Calculated properties

compound  method  enthalpy of formation [eV per atom]
half-Heusler HfPdSn  PET-OMAD-S (machine-learned potential)  -0.76